Calculated properties

| Crystal | Space group | System | Method | Remark | Result |
|---|---|---|---|---|---|
| Hf₃Zr₄Pd₄ | P4/nmm, No. 129 | - | GGA-PBEsol | - | bulk modulus B_0 141 GPa |
| KGd₃O₂NI₃ | C2/m, No. 12 | site: Gd3 | PBEsol, at the ground state's structure | - | estimated energy separation from the Ce³⁺ 5d state to the conduction band minimum 0.20 eV |
| (201) HfSnO₄ surface | Pmma, No. 51 | - | r²SCAN | - | specific surface energy 1.33 J/m^2 |
| (111) Fe₃Co₈Ni₁₂B₆ surface | Fm3̄m, No. 225 | - | r²SCAN | on the Co side of (111), O next to Fe, H to Co, Fe and Ni | r²SCAN co-adsorption energy of adjacent H₂O fragments -0.30 eV |
| Cs₄HfIn₄SiP₈ | I222, No. 23 | - | r2SCAN+rVV10 | - | theoretical band-gap energy 1.93 eV |
| TiCu2Al2Si3P8 | P-4 | - | r²SCAN | - | formation energy from the elements -0.42 eV/atom |
| Mn₂CoAs₃ | R3̄m, No. 166 | - | r²SCAN | - | formation energy from the elements -0.35 eV/atom |
| WTeO₆ | Imma, No. 74 | - | r2SCAN+U | - | modulus of rigidity 106 GPa; elastic modulus 252 GPa |
| (221) Sc₅Ta₂N₈ surface | C2/m, No. 12 | - | r²SCAN | - | specific surface energy 1.30 J/m^2 |
| MnSnTe₂ | R3̄m, No. 166 | - | r2SCAN+rVV10 | - | largest atomic magnetic moment 4.45 Bohr magnetons; saturation magnetic polarisation J_s 0.00 T; modulus of the electron spin polarization P(E_F) 0.00 %; energy advantage of parallel spin alignment over the best alternative arrangement -20.8 meV per magnetic atom |
| (011̄3) Ca₄Cu₂Te₃ surface | P3̄m1, No. 164 | - | GGA-PBEsol | - | specific surface energy 0.47 J/m^2 |
| (110) LaIrO₅ surface | P1̄, No. 2 | - | r²SCAN | - | r2SCAN E_ads(H₂, molecular) -0.11 eV |